Calculated properties

zinc-blende ZnS, In_Zn by r2SCAN meta-GGA -> nearest-neighbor In-S distance (charge state +1) 2.45 Å, displacement of In from the lattice site in charge state +1 0.02 Å